Simulation summary

At the r2SCAN+rVV10 level, C10H10N4O4S2 (P21/c, no. 14) shows a mean atoms-in-molecules (AIM) basin volume for C of 8.1 Å3, a mean atoms-in-molecules (AIM) basin volume for H of 3.6 Å3, a mean atoms-in-molecules (AIM) basin volume for O of 16.1 Å3, a mean atoms-in-molecules (AIM) basin volume for N of 14.7 Å3 and a mean atoms-in-molecules (AIM) basin volume for S of 23.8 Å3.
According to r2SCAN+rVV10, alpha-Bi4(P2Se6)3 has a formation energy relative to the convex hull of 0.0 meV per atom, an E_coh of 3.11 eV/atom, a density ρ of 5.39 g/cm^3 and an E_form (SOC) of -0.208 eV/atom.
According to r2SCAN, Mo3Mn8Si8 (Pnma, no. 62) has a total magnetic moment per atom of 0.00 μB/atom.
At the r2SCAN+U level, Li4GeV2SiO10 (P-4m2, no. 115) shows a calculated VBM–CBM gap of 2.15 eV.